{"formula": "cubic BN", "case": "Ni on the B site (Ni_{B}), charge 0, spin 3/2, about Td symmetry, nucleus: B with 4 N at 1.55 to 1.56 Å, 5.12 Å from the atom with the most spin, mean of 12 alike", "xc": "hybrid DFT (HSE06)", "remark": "in a test radical the isotropic part was over 25% off the all-electron value", "isotropic component of the boron-11 hyperfine interaction [MHz]": 0.22, "dipolar hyperfine coupling T of ¹¹B (A∥ = a_iso + 2T) [MHz]": 0.20}